At the r2SCAN+rVV10 shifted to the HSE06 gap level, Rb$_{4}$CePm$_{3}$S$_{8}$ in R$\bar{3}$m shows an ordinary refractive index at 589 nm of 2.08 and a n$_{c}$(589 nm) of 1.99.
According to r2SCAN shifted to the HSE06 gap, Tl$_{2}$Rh$_{2}$SnO$_{6}$ in C2/m has a 589 nm refractive index for polarization 30° off the c-axis of 2.60, a refractive index for 589 nm light polarised parallel to the b-axis of 2.85 and an index of refraction at 12° to the a-axis for a wavelength of 589 nm of 3.10.
According to r2SCAN+rVV10 shifted to the HSE06 gap, Hg2SO4 in P2/c has a 589 nm refractive index for polarization 16° off the c-axis of 1.90, a refractive index for 589 nm light polarised parallel to the b-axis of 1.91 and an index of refraction at 13° to the a-axis for a wavelength of 589 nm of 2.26. Measurements on it find a refractive index of 1.81 (at 589 nm, middle principal value).
At the r2SCAN+rVV10 shifted to the HSE06 gap level, Na$_{2}$CdGeSe$_{4}$ in C2 shows a refractive index for 589 nm light polarised parallel to the b-axis of 2.47, a RI at 589 nm (along a) of 2.53 and an index of refraction at 589 nm for light polarized perpendicular to the ab-plane of 2.68.
At the r2SCAN shifted to the HSE06 gap level, ilmenite NaNbO$_{3}$ shows an ordinary refractive index at 589 nm of 2.08 and a n$_{c}$(589 nm) of 1.86.
At the r2SCAN+rVV10 shifted to the HSE06 gap level, C14H9O10S2Yb in P-1 shows an index of refraction at 29° to the a-axis for a wavelength of 589 nm of 1.56, a n(589 nm) at 4° from the b axis of 1.87 and a 589 nm refractive index for polarization 31° off the c-axis of 1.89.
At the r2SCAN+rVV10 shifted to the HSE06 gap level, RbNa$_{3}$Ag$_{2}$Bi$_{2}$ in Pm shows a refractive index for 589 nm light polarised parallel to the b-axis of 3.36, an index of refraction at 19° to the a-axis for a wavelength of 589 nm of 3.49 and a 589 nm refractive index for polarization 31° off the c-axis of 4.70.
At the r2SCAN+rVV10 shifted to the HSE06 gap level, SbF5 in I4/m shows an ordinary refractive index at 589 nm of 1.52 and a n$_{c}$(589 nm) of 1.48.
According to r2SCAN shifted to the HSE06 gap, Y(HCO$_{2}$)$_{3}$ in R3m has an ordinary refractive index at 589 nm of 1.73 and a n$_{c}$(589 nm) of 1.71.
At the r2SCAN shifted to the HSE06 gap level, CuSi$_{2}$P$_{3}$ in Cc shows a refractive index (589 nm, nearly ⊥ bc plane) of 3.99, a refractive index for 589 nm light polarised parallel to the b-axis of 4.17 and a 589 nm refractive index for polarization 3° off the c-axis of 4.50.
According to r2SCAN+rVV10 shifted to the HSE06 gap, C$_{19}$H$_{18}$N$_{2}$ in P$\bar{1}$ has an index of refraction at 42° to the a-axis for a wavelength of 589 nm of 1.63, a 589 nm refractive index for polarization 29° off the c-axis of 1.89 and a n(589 nm) at 29° from the b axis of 2.42.
At the r2SCAN shifted to the HSE06 gap level, KLa$_{5}$V$_{2}$O$_{13}$ in C2/m shows a refractive index for 589 nm light polarised parallel to the b-axis of 2.00, an index of refraction for 589 nm light polarized perpendicular to the bc-plane of 2.01 and a n$_{c}$(589 nm) of 2.03.
At the r2SCAN shifted to the HSE06 gap level, Ag2CdTiS4 in I-42m shows an ordinary refractive index at 589 nm of 2.85 and a n$_{c}$(589 nm) of 2.98.
According to r2SCAN+U shifted to the HSE06 gap, CrTaO$_{4}$ in I4$_{1}$md has an ordinary refractive index at 589 nm of 2.22 and a n$_{c}$(589 nm) of 2.33.
According to r2SCAN shifted to the HSE06 gap, Li2ZnRhF8 in Cmmm has a RI at 589 nm (along a) of 1.84, a refractive index for 589 nm light polarised parallel to the b-axis of 1.73 and a n$_{c}$(589 nm) of 1.71.
At the r2SCAN+U shifted to the HSE06 gap level, Fe2(OH)3Cl in P21/c shows a RI at 589 nm (along a) of 1.76, a n$_{c}$(589 nm) of 1.78 and a refractive index for 589 nm light polarised parallel to the b-axis of 1.78.
According to r2SCAN+rVV10 shifted to the HSE06 gap, C$_{18}$H$_{18}$OSi in P2$_{1}$ has an index of refraction at 7° to the a-axis for a wavelength of 589 nm of 1.72, a refractive index for 589 nm light polarised parallel to the b-axis of 1.94 and a principal refractive index at 589 nm (axis nearly normal to the ab plane) of 1.97.
According to r2SCAN shifted to the HSE06 gap+SOC, Bi$_{2}$SeS$_{2}$ in Immm has a RI at 589 nm (along a) of 5.48, a refractive index for 589 nm light polarised parallel to the b-axis of 4.02 and a n$_{c}$(589 nm) of 5.10.
At the r2SCAN shifted to the HSE06 gap+SOC level, Rb$_{3}$Pb$_{2}$SnCl$_{9}$ in P$\bar{3}$m1 shows an ordinary refractive index at 589 nm of 2.20 and a n$_{c}$(589 nm) of 2.22.
At the r2SCAN+rVV10 shifted to the HSE06 gap level, CaSbS$_{2}$Br in C2/m shows a 589 nm refractive index for polarization 39° off the c-axis of 2.43, an index of refraction at 40° to the a-axis for a wavelength of 589 nm of 2.76 and a refractive index for 589 nm light polarised parallel to the b-axis of 2.93.
At the r2SCAN shifted to the HSE06 gap level, La$_{2}$ZrN$_{2}$Se$_{2}$ in I4/mmm shows an ordinary refractive index at 589 nm of 3.06 and a n$_{c}$(589 nm) of 3.22.
At the r2SCAN shifted to the HSE06 gap level, TlBiP2S7 in P21/c shows an index of refraction at 4° to the a-axis for a wavelength of 589 nm of 2.69, a refractive index for 589 nm light polarised parallel to the b-axis of 2.72 and a principal refractive index at 589 nm (axis nearly normal to the ab plane) of 2.82.
According to r2SCAN+rVV10 shifted to the HSE06 gap, Na2ZnGe2Se6 in I4/mcm has an ordinary refractive index at 589 nm of 2.52 and a n$_{c}$(589 nm) of 2.85.
At the r2SCAN shifted to the HSE06 gap level, PtSiS in Pbca shows a RI at 589 nm (along a) of 4.42, a refractive index for 589 nm light polarised parallel to the b-axis of 4.41 and a n$_{c}$(589 nm) of 4.41.
According to r2SCAN+U shifted to the HSE06 gap, CrV$_{2}$(PO$_{4}$)$_{3}$ in C2/c has an index of refraction at 58° to the a-axis for a wavelength of 589 nm of 1.89, a refractive index for 589 nm light polarised parallel to the b-axis of 1.89 and a 589 nm refractive index for polarization 25° off the c-axis of 1.93.
At the r2SCAN+rVV10 shifted to the HSE06 gap level, CaEu$_{2}$I$_{6}$ in P$\bar{3}$1m shows an ordinary refractive index at 589 nm of 1.93 and a n$_{c}$(589 nm) of 1.90.
According to r2SCAN+U shifted to the HSE06 gap, CoPbNa2O4 in I-4, no. 82 has an ordinary refractive index at 589 nm of 2.47 and a n$_{c}$(589 nm) of 2.03.
At the r2SCAN shifted to the HSE06 gap level, CaP$_{6}$N$_{12}$H$_{4}$ in Cmce shows a RI at 589 nm (along a) of 1.92, a refractive index for 589 nm light polarised parallel to the b-axis of 1.94 and a n$_{c}$(589 nm) of 1.91.
At the r2SCAN+rVV10 shifted to the HSE06 gap level, C$_{8}$H$_{12}$FN$_{7}$O$_{3}$ in P$\bar{1}$ shows a 589 nm refractive index for polarization 48° off the c-axis of 1.48, a 589 nm refractive index for polarization 51° off the c-axis of 1.92 and a n(589 nm) at 28° from the b axis of 1.98.
According to r2SCAN+rVV10 shifted to the HSE06 gap, Li$_{2}$Pb$_{2}$O$_{3}$ in P2$_{1}$/c has a principal refractive index at 589 nm (axis nearly normal to the ab plane) of 2.15, an index of refraction at 7° to the a-axis for a wavelength of 589 nm of 2.30 and a refractive index for 589 nm light polarised parallel to the b-axis of 2.34.
According to r2SCAN+rVV10 shifted to the HSE06 gap, Rb$_{3}$La$_{2}$CeTe$_{6}$ in C2/m has an index of refraction at 589 nm for light polarized perpendicular to the ab-plane of 2.24, a RI at 589 nm (along a) of 2.39 and a refractive index for 589 nm light polarised parallel to the b-axis of 2.39.
At the r2SCAN+rVV10 shifted to the HSE06 gap level, Tl$_{2}$LaPuS$_{4}$ in P2/m shows a principal refractive index at 589 nm (axis nearly normal to the ab plane) of 2.52, a refractive index for 589 nm light polarised parallel to the b-axis of 2.58 and an index of refraction at 6° to the a-axis for a wavelength of 589 nm of 2.58.